Q: What does r2SCAN+rVV10 with HSE06 band edges give for antisite Te on the Cd sublattice in orthorhombic Cd₂HgTe₃ [Cmc2₁, orthorhombic]?
A: The number of unpaired electrons (q = +2) is 0.00, the number of unpaired electrons (q = +1) is 1, the number of unpaired electrons (q = 0) is 0.00 and the number of unpaired electrons (q = -2) is 0.00.

Task: estimate the r2SCAN+rVV10 with HSE06 band edges result for Mg on Ga's site in Ag2GaAlTe4 [I-4].
Answer: ε(0/−1) − E_v 0.05 eV and E_c − ε(0/−1) 1.59 eV

Task: estimate the r²SCAN result for a (102̄)-oriented surface of monoclinic Au₅F₂₁Y₂ [P2/c, monoclinic] (outermost layer F, subsurface F and F).
Answer: outward displacement of the outermost F atoms relative to the slab centre -0.16 angstrom

Task: estimate the r²SCAN result for a (101̄4)-oriented surface of rhombohedral Ba₄Ir₃O₁₂Ta [R3̄m, rhombohedral] (outermost layer a half layer of Ba₂O₂, subsurface Ir, from the bulk band edges).
Answer: VBM depth below vacuum 3.55 eV

Q: What does r²SCAN give for interstitial H next to interstitial H in zinc-blende InP [F-43m]?
A: The pair binding energy for (Hᵢ-Hᵢ)⁺² from Hᵢ⁺¹ + Hᵢ⁺¹ (> 0 is attractive) is -0.28 eV and the pair binding energy for (Hᵢ-Hᵢ)⁰ from Hᵢ⁻¹ + Hᵢ⁺¹ (> 0 is attractive) is 1.96 eV.

Q: What does r2SCAN+rVV10 with HSE06 band edges give for a S atom occupying a F lattice site in orthorhombic F₂NP [Cmc2₁, orthorhombic]?
A: The number of unpaired electrons (q = +1) is 0.00, the number of unpaired electrons (q = 0) is 1 and the number of unpaired electrons (q = -1) is 0.00.

Task: estimate the r²SCAN result for a dilute Pd impurity in C14 Laves phase Fe₂Ti [P6₃/mmc, hexagonal] (remark: it replaces Fe).
Answer: dissolution energy at saturation 0.74 eV, solute relaxation volume 5.0 Å³ per solute atom and μ_solute 0.2 μ_B

Task: estimate the r²SCAN result for a random mixed crystal of Cu₀.₆₂₅Ag₀.₃₇₅GaS₂ [I4̄2d, tetragonal].
Answer: mean first-shell distance R for Cu–S pairs 2.32 angstrom and mean first-shell distance R for Ag–S pairs 2.51 angstrom